## silver hexafluorotantalate (space group P-31c, #163)
DFT-r2SCAN results
Pugh's ratio B/G: 2.05
longitudinal wave velocity: 1.79 km/s
transverse sound velocity: 0.97 km/s
average acoustic velocity: 1.08 km/s
T<sub>Debye</sub>: 127 K
minimum lattice contribution to the thermal conductivity: 0.32 W m-1 K-1

## Mg30ZnFeO32 (space group P4/mmm)
r2SCAN+U shifted to the HSE06 gap results
direct absorption onset at α = 1 μm⁻¹: 5.95 eV
calculated absorption threshold measured from the band-gap energy: 2.21 eV
direct absorption onset at α = 10 μm⁻¹: 6.38 eV
direct absorption coefficient at 589 nm: 0.00 per μm
ideal solar conversion efficiency of a 0.5 micron thick PV cell without phonon-assisted absorption: 0.0 %